First-principles data

- zinc(II) oxide, N dopant on an O site complexed with a S dopant on an O site, charge state -1, C1 symmetry: r²SCAN mean distance from N to 4 Zn neighbours (for the defect's N) 1.904 Å, net spin moment 0 μB